Within r2SCAN, Hg4BeSTe4 [Imm2, #44] is found to have a computed energy band gap of 0.00 eV.

Within PBEsol+DMFT, In2Cu2Co [P3m1, #156] is found to have a computed energy band gap of 0.00 eV.

Pd9Cd2In [P-3m1] was studied in LDA, where its computed energy band gap equals 0.00 eV.

Hf2N2Se [P63/mmc, #194] (biaxial ε_∥ = +1.5%, (0001) plane) was studied in PBEsol, where its computed energy band gap equals 0.54 eV.

Within HISS+SOC, PdPt5 [Cmmm, #65] is found to have a computed energy band gap of 0.00 eV.

Within HISS, CrVNb4C2N4 [Cm, #8] is found to have a computed energy band gap of 0.00 eV.

Within r2SCAN, InPd7 [I4/mmm, #139] (uniaxial ε_[100] = +3%, ε_⊥ = 0) is found to have a computed energy band gap of 0.00 eV.

Pt2Co5Mn [I4/mmm, #139] was studied in HSE06, where its computed energy band gap equals 0.00 eV.

orthorhombic VInO4 ([010], [001] shear strain component = +1.5%) was studied in HSE06, where its computed energy band gap equals 4.83 eV.

Ba3Mg2Cu2As4 [P-3m1] was studied in HISS, where its computed energy band gap equals 1.08 eV.

As measured, unstrained SiC (2H, P63mc) has a band gap of 3.2 eV. Within HSE06, 2H-SiC (+1% [11-20] uniaxial strain) is found to have a computed energy band gap of 3.19 eV.

Within HSE06, InCdAsS [R3m, #160] (in the unit cell of CdInPS) is found to have a computed energy band gap of 0.83 eV.

Within mBEEF, Cu5Si [P-62m, #189] (-1% [11-20] uniaxial strain) is found to have a computed energy band gap of 0.00 eV.

Measurements on unstrained AlAgO2 (orthorhombic β, Pna21) find a band gap of 2.95 eV. β-AlAgO2 ([001], [010] shear strain component = +1.2%) was studied in r²SCAN+D4, where its computed energy band gap equals 1.27 eV.

Within LAK, HfLu2MgO6 [R-3, #148] is found to have a computed energy band gap of 5.01 eV.

CuBaGe3 [Fmm2, #42] was studied in r2SCAN, where its computed energy band gap equals 0.00 eV.